First-principles data

| Formula | System | Theory | Remark | Result |
|---|---|---|---|---|
| amorphous Ta2O5 with 4.7 OH/nm² | reaction O-H* + HfCl4 → O-HfCl3* + HCl at a full inhibitor layer of bis(dimethylamino)dimethylsilane (bound by SiMe2(NMe2)2 + H* → SiC4H12N* + C2H7N; 3.1 per nm²), 1.27 nm² cell, gas at 10 Pa | transition-state theory on optB88-vdW//r²SCAN+rVV10 | not checked against measurements; an unconfirmed saddle; one patch of a glass that a learned potential made; the separated products may be too high; the slab has a lower form; with estimated vibrations | log10 of the site-normalized net reaction rate in s⁻¹ at 150 °C, with competing channels neglected -11.9; log10 of the site-normalized net reaction rate in s⁻¹ at 250 °C, with competing channels neglected -10.0; log10 of the site-normalized net reaction rate in s⁻¹ at 350 °C, with competing channels neglected -8.7 |
| amorphous HfO2 with 6.7 OH/nm² | reaction O-H* + hexyne → O-(hexyne·H)* (hexyne = 3-hexyne), 1.19 nm² cell, gas at 10 Pa | transition-state theory on r²SCAN+rVV10 | this method missed its lab check on sticking probabilities; a lower path may exist; one patch of a glass that a learned potential made | Arrhenius activation energy E_a with the adsorbed state as initial state, T = 250 °C 1.69 eV; log10 of the prefactor of the reaction from the adsorbed state in s⁻¹ at 250 °C 10.8; log k (base 10, k in s⁻¹) for the surface reaction from the adsorbed state at 250 °C -5.5; decadic logarithm of the reverse reaction rate constant, k in s⁻¹, at 250 °C -12.8; log10 of the reaction probability per impingement at T = 250 °C -14.3 |
| wurtzite gallium mononitride | H interstitial (H_{i}), charge 0, spin 1/2, about C3v symmetry, nucleus: Ga with 4 N at 1.95 to 1.98 Å and 1 H at 2.05 Å, 2.05 Å from the atom with the most spin, mean of 3 alike | HSE06 hybrid DFT | this charge is never the stable one; the isotropic part lacks core polarization | isotropic hf interaction constant a of ⁶⁹Ga -80.0 MHz; anisotropic part (A∥ − a_iso)/2 of the ⁶⁹Ga hyperfine interaction 3.68 MHz |
| Cu(111) (clean surface) | reaction Ru(dmbd)(CO)3 → Ru(dmbd)(CO)2* + CO* (Ru(dmbd)(CO)3 = tricarbonyl(2,3-dimethylbutadiene)ruthenium) at a full inhibitor layer of acetic acid (bound by AcOH → C2H3O2* + ½ H2; 6.7 per nm²), less one molecule per cell,, 1.48 nm² cell | r²SCAN+rVV10 | not checked against measurements; a higher saddle may lie on the way; a surface atom is drawn up, over an unknown barrier; an unconfirmed saddle | E_TS relative to the separated reactants 1.87 eV; barrier height measured from the adsorbed state 2.50 eV |
| the gas-phase silylation IrCl3 + Si2H6 → Ir(SiH3)Cl2 + SiH3Cl | - | ωB97X-D3(BJ) | - | Ir-Si bond length in the first product (bond formed by the reaction) 2.34 Å; Mayer bond order (MBO) of the newly formed Ir–Si bond in the first product 1.03; charge on Ir in the first product from Hirshfeld population analysis 0.16 e; newly formed Si–Cl bond distance in product 2 2.05 Å; Mayer bond order (MBO) of the newly formed Si–Cl bond in the second product 1.13; Si Hirshfeld charge (product 2) 0.34 e |
| bare alpha-Al2O3(0001) | ligand transfer O* + COCl2 → O-COCl* + Cl*, which hands Cl to a top Al atom (originally bonded to 3 O), 1.37 nm² cell | r²SCAN+rVV10 | - | chlorine-aluminum distance in the transition-state geometry, for the bond that forms 2.21 Å; carbon-oxygen distance in the transition-state geometry, for the bond that forms 2.15 Å; interatomic C-Cl distance in the activated complex (bond cleaved by the reaction) 2.30 Å; ω_imag at the TS, lower bound on its absolute value 243 cm⁻¹ |
| gas-phase reaction AuMe3(C2H4) → AuMe3 + C2H4 | - | PBE0-D3(BJ) | this method missed its lab check | reaction enthalpy for bond cleavage at 298 K 80.6 kJ mol⁻¹; ΔS_rxn at 298 K and 1 bar 182 J/(mol K) |
| Mo(HBr)(NH2)* → Mo(NH2)* + HBr* on the Mo/N-terminated β-Mo2N(001) surface | - | harmonic transition-state theory on r²SCAN+rVV10//rev-vdW-DF2 | the same calculation in rev-vdW-DF2 missed its lab check on barriers | log10 k_fwd (s⁻¹) at 200 °C 8.6; log10 k_fwd (s⁻¹) at 300 °C 9.4; log10 k_fwd (s⁻¹) at 400 °C 9.9; log10 of the reverse rate constant in s⁻¹ at 300 °C, per site at unit coverages 9.5 |